Calculated properties

WC predicts that RbAuSeS2 (space group C2/c) has a harmonic mean of the directional hole effective masses of 1.296 m₀.

EV93 gives monoclinic CdAl4SbAs3Se (space group Pm, monoclinic) a harmonic mean of the directional hole effective masses of 0.319 m₀.

PBEsol+D3(BJ) gives monoclinic ordered Cd0.25Hg0.25Zn0.5Te (space group Cm, monoclinic) a harmonic mean of the directional hole effective masses of 0.144 m₀.

PBEsol predicts that orthorhombic ordered Mg0.5Hg0.5Te (space group Pmn21, orthorhombic) has a harmonic mean of the directional hole effective masses of 0.401 m₀, a Voigt–Reuss–Hill shear modulus of 12.66 GPa, a Young's modulus (Voigt–Reuss–Hill average) of 34.24 GPa, a Poisson's ratio from the Hill-averaged bulk and shear moduli of 0.352 and a speed of sound (longitudinal, polycrystalline) of 3.073 km/s.

HSE06 gives monoclinic Cu3AgSb4S8 (space group Pm, monoclinic) a harmonic mean of the directional hole effective masses of 1.821 m₀ and an alloy formation enthalpy from the Pnma parent compounds CuSbS2 and AgSbS2 of 4.227 meV atom⁻¹.

PBEsol predicts that monoclinic Ba3NF3 (space group P21/m, monoclinic) has a harmonic mean of the directional hole effective masses of 2.725 m₀, a Voigt–Reuss–Hill shear modulus of 20.73 GPa, a Young's modulus (Voigt–Reuss–Hill average) of 54.18 GPa, a Poisson's ratio from the Hill-averaged bulk and shear moduli of 0.306 and a speed of sound (longitudinal, polycrystalline) of 3.792 km/s.

r²SCAN+D3(BJ) gives W4Se7S (space group Cm) a harmonic mean of the directional hole effective masses of 0.800 m₀ and an alloy formation enthalpy from the P63/mmc parent compounds WSe2 and WS2 of 2.517 meV atom⁻¹.

BLYP gives monoclinic TaNbSnO6 (space group Cm, monoclinic) (remark: doubtful) a harmonic mean of the directional hole effective masses of 1.940 m₀.